missing O atom with H added, near the boundary of amorphous HfO₂ on amorphous In₂O₃, 2.0 Å from interface 1 on the amorphous HfO₂ side by r²SCAN (remark: one site in one model; a lower structure may be missing; the passivant doesn't stay bonded at the defect; not checked against measurements) → energy to release H to an interstitial site 5.4 Å into amorphous HfO₂, Fermi level at the VBM of amorphous In₂O₃ 0.70 eV, H dissociation energy to interstitial H 5.4 Å into a-HfO₂, E_F at the CBM of a-In₂O₃ 0.70 eV
O dangling bond (backed by three Hf) with added H near the interface of amorphous HfO2 on monolayer MoS2, 2.0 Å from interface 1 on the amorphous HfO₂ side by r2SCAN+rVV10 (remark: one site in one model; the carrier is trapped on other atoms nearby; a lower structure may be missing; not checked against measurements) → binding energy (positive if bound) relative to interstitial H 5.4 Å into the amorphous HfO2 (Fermi level at the VBM of monolayer MoS2) 0.03 eV